DFT results

| formula | space group | case | method | remark | total magnetic moment per atom [μB/atom] |
|---|---|---|---|---|---|
| MnSiN$_{2}$ | P6$_{3}$/mmc | - | r2SCAN+SOC | not the ground state | 0.75 |
| AlCu$_{2}$Co$_{2}$Ir | Imm2 | at p = 3 GPa | v2-sregTM | - | 0.54 |
| MnRbCs$_{2}$O$_{4}$ | Imm2 | ferromagnetic alignment | PBEsol | - | 0.25 |
| Ga$_{3}$AgFe$_{2}$ | P4/mmm | - | r²SCAN | - | 0.63 |
| TiCl$_{3}$ | - | sheet, uniaxially strained by +1% along a shortest lattice vector | WC | - | 0.25 |
| TiWCo5IrAl4 | Pmmm | - | r²SCAN | - | 0.31 |
| CaCoO2 | P4/mmm | at 4 GPa | AM05 | - | 0.48 |
| ReMnPb$_{2}$O$_{6}$ | Fm-3m | - | PBEsol | doubtful | 0.20 |
| Co$_{7}$Ti | Fm-3m | under biaxial strain of -2.25% in the (001) plane | vdW-DF2 | - | 0.87 |
| Pb$_{3}$GaMn$_{4}$ | R3 | using the Mn$_{4}$GaGe$_{3}$ cell parameters | PBEsol | - | 0.76 |
| RuAg$_{2}$Br$_{6}$ | R-3 | - | optPBE-vdW | - | 0.22 |
| Pt$_{2}$CoFe | P4/mmm | using the MoCoPt$_{2}$ cell parameters | v2-sregTM | - | 1.43 |
| Sn$_{3}$ZnPt$_{4}$Ce$_{2}$ | P-4m2 | under biaxial strain of -2.25% in the (110) plane | r²SCAN | doubtful: the cells may be in different spin or electronic states, so their differences needn't come from the stated change | 0.21 |
| VGdO$_{4}$ | P4/nbm | - | HSE12s | - | 1.17 |
| AlFe$_{2}$ScO$_{6}$ | P4/mmm | - | optPBE-vdW | - | 0.50 |
| Fe$_{3}$B | I-42m | under biaxial strain of +1.5% in the (001) plane | r²SCAN | - | 1.71 |